According to r²SCAN, an O atom (neighbours Ga at 1.87 Å (which has 4 O), Zn at 1.93 Å (4 O), In at 2.08 Å (5 O); 2.76 Å from the defect) at an O vacancy (charge +2; the missing O was bonded to 2 In and 1 Zn; nearest metals Zn at 2.0 Å, In at 2.1 Å, In at 2.3 Å, Zn at 2.7 Å and Zn at 3.1 Å) in InGaZnO₄ in the amorphous phase (remark: not checked against measurements; a learned potential made the glass; without the cell's charged background, about 0.2 eV higher per unit of positive charge; with the core hole its sign may differ) has an initial-state O 1s binding energy relative to the average for oxygen in the defect-free film of 0.36 eV and an initial-state ΔBE(O 1s) vs. the same atom without the defect of 0.53 eV.
At the r2SCAN+rVV10 level, the etch step (*O)3Si(OH) + HF(g) → (*O)2SiF(OH) + *OH (HF breaking the Si-O back bond, with a neighbouring group of the surface as the proton's relay) on amorphous SiO₂ surface bearing 4.1 OH per square nanometre (initial first coordination shell of one Si: four O neighbors at 1.59, 1.61, 1.64, 1.65 Å, in-plane cell area 1.45 nm²) (remark: not checked against measurements; one patch of a glass that a learned potential made; one site of one small amorphous model; the surface is metastable, as it has a lower form) shows an E_ads before reaction (negative = bound) of -0.78 eV, a reaction energy ΔEr from the isolated reactants to the product of -1.31 eV and a product energy relative to the isolated reactants, at the most favourable site found of -1.44 eV.